DFT results

PdAuSn8 (C222) (+3% biaxial strain parallel to (100), zero out-of-plane strain) was studied in PET-OMAD-S (machine-learned potential), where its energy relative to the unstrained structure equals 16.74 meV atom⁻¹ and its mean in-plane stress σ_∥ (positive = tensile) equals 3.344 GPa.
Ag2Cu3InSn2 (Pm) (uniaxial strain ε = +2% along [010]) was studied in PBE, where its calculated VBM–CBM gap equals 0.0 eV.
Within PET-OMat-S (machine-learned potential), InGa4AlSb6 (Cm) (+1.5% biaxial strain in the (001) plane) is found to have an energy relative to the unstrained structure of 3.349 meV atom⁻¹ and a mean in-plane stress σ_∥ (positive = tensile) of 1.129 GPa.
Within PBE, WTi3O8 (C222) is found to have a magnetization M of 0.1 μB/atom.